First-principles data

1. N₂ on unpassivated, bare Pt(111), coverage 0.94 × 10¹⁴ cm⁻², molecular state: r2SCAN+rVV10 (remark: this method missed its lab check) adsorption energy (negative if bound) -0.38 eV
2. SiO₂/GaN(1-100), N atom (bonded to 1 Si at 1.76 Å and 3 Ga at 1.92 to 2.02 Å; 2.0 Å from the defect's centre; 0.9 Å into the GaN from the interface) at a Ga dangling bond (backed by three N) (charge 0; spin moment 1 μB; 0.6 Å into the GaN from the interface) in a stack: HSE06 ΔSCF (remark: atoms' shifts narrowly missed their lab check; one small model of the interface; the mean of any spin-split line) core-level N 1s binding-energy shift (relative to the mean line inside the GaN without the defect) -0.08 eV
3. surface reaction N₂H₄(ads) → 2 NH₂(ads) on Ru(10-15) with 1.8 preadsorbed acetylacetonate ligands per nm², 1.69 nm² cell, acac: acetylacetonate: harmonic transition-state theory on rev-vdW-DF2 (remark: this method missed its lab check on clean surfaces' barriers; any barrier to entering the layer is left out) log10 of the reaction probability per collision from the gas (300 °C, if the layer doesn't block it) 0.0
4. wurtzite BeO, point defect Bi_Be: HSE06 hybrid DFT zero phonon line (hole capture at charge 0) 6.22 eV, relaxation energy (hole capture at charge 0) 1.40 eV, mean phonon energy (hole capture at charge 0) 90 meV, lower bound on the Huang Rhys factor (hole capture at charge 0) 15.5, classical barrier to nonradiative capture (hole capture at charge 0) 4.15 eV, emission peak if radiative (hole capture at charge 0) 4.82 eV
5. bond cleavage in SiH₄* to yield SiH₃* and H* on Mo(110) with an acetylacetonate adlayer of 2.3 ligands nm⁻², 1.75 nm² cell, acac: acetylacetonate: RPBE//rev-vdW-DF2 (remark: the layer has a lower arrangement that the search missed; no saddle, as the path falls straight to the products) energy of the proposed path's top above the separately adsorbed products 0.25 eV, energy of the proposed path's top relative to the gas-phase reactant -1.23 eV
6. Al(CH₃)Cl₂* on Al-terminated Ni₂Al₃(10-11): optB88-vdW//rev-vdW-DF2 (remark: the same calculation in rev-vdW-DF2 missed its lab check) adsorption energy (negative if bound) -2.45 eV, formation energy (against Al(s), CH4(g), HCl(g) and H2(g)) -4.23 eV
7. AlN, (Ti_Al–Ca_Al) defect complex, charge -1, spin 1/2, about Cs symmetry, nucleus: Al with 4 N at 1.84 to 1.90 Å, 3.16 Å from the atom with the most spin, mean of 2 alike: HSE06 hybrid DFT (remark: the isotropic part lacks core polarization) isotropic ²⁷Al hyperfine coupling a 9.44 MHz, axial ²⁷Al hyperfine coupling b (A∥ = a + 2b) 0.97 MHz
8. carbon-doped polar orthorhombic Hf₀.₅Zr₀.₅O₂ (space group Pca2_1), C on 3.12% of anion sites, compensating V_O on 3.12% of O sites, fully relaxed, single Hf₁₆Zr₁₆C₂O₆₀ SQS: r2SCAN+rVV10 mean Born effective charge of Hf 5.18 e, mean Born effective charge of Zr 5.27 e, mean Born effective charge of C -3.43 e, mean Born effective charge of O -2.67 e
9. alpha-Al2O3 [R-3c], C on O's site next to Hf on Al's site, charge -1, atom: Hf with 1 C at 1.97 Å and 5 O at 1.99 to 2.18 Å, part of the defect: PBEsol ΔSCF on r2SCAN geometries (remark: such values missed their lab check, which had only other elements; the frozen core may make Hf's shifts 10 to 20% too large) core-level Hf 4f binding-energy shift (relative to Hf on Al's site at charge +1) -2.80 eV
10. bare Rh(111) slab, Br atom (bonded to Ti, and to 3 Rh of the surface) of intact adsorbed TiBr4, θ = 1.01 nm⁻²: RPBE ΔSCF on r2SCAN+rVV10 geometries (remark: not checked against measurements; partly dissociated, with a bond stretched by over 18%) core-level Br 3d5/2 binding-energy shift (relative to Br bonded to Ti in gaseous TiBr4, after adding the adsorbate-free surface's work function) -1.94 eV
11. rearranged form of bare β-Si3N4(0001), after adsorbing 9.3 H per nm², removal of one surface atom as NH3(g), 1.50 nm² cell: rev-vdW-DF2//r2SCAN+rVV10 (remark: not checked against measurements; a rebuilt layer, which a real surface needn't reach; an upper bound) removal energy (at the easiest site found, with any ligands taken from the surface) 5.07 eV
12. crystalline BAs (F-43m) containing 6.25 Ge_B impurities per hundred B sites (2.3×10²¹ cm⁻³), neutral dopants on a regular lattice, r2SCAN cell of the dopant-free crystal, SOC off: HSE06 on r2SCAN geometries (remark: not checked against measurements) Fermi level above the conduction band edge (undoped host with as many electrons in rigid bands) 0.450 eV, density of states at the Fermi level (undoped host with as many electrons in rigid bands) 9.2e+21 per eV per cm³